Within a dielectric-dependent hybrid+SOC, the AgNbO3/BaxCa1−xTiO3 (x = 0.5) interface (substrate: SrTiO3(001)) (remark: this method failed a lab check: barrier for electrons) is found to have a CBO (second layer − the first layer) of 0.561 eV.